Calculated properties

Crystal, Symmetry, System, Theory, Remark, Work function [eV]
(11-20)-oriented Ti2Ir3Sn2 surface, No. 160, 11.0 Å film, optB88-vdW, -, 4.6
(110)-oriented Ag4Sn surface, No. 87, 4.6 Å film, r2SCAN, -, 3.9
TaNb2, -, "(001) film, about 10 Å thick, with Hf for the outermost Nb", LDA, -, 3.7
(001)-oriented Cu2In surface, No. 63, 8.5 Å film, HSE06, doubtful, 4.4